First-principles data

Formula & Symmetry & System & experiment & Method & Electron effective mass [m_e] \\
\hline
zinc-blende GaN & F$\bar{4}$3m, No. 216 & +3% biaxial strain in the (110) plane, other dimensions held & unstrained GaN (zincblende, F-43m): electron mass = 0.15 m_e & DFT-PBEsol & 0.13 \\
MoSSe & - & isolated sheet & - & DFT-PBE & 0.54 \\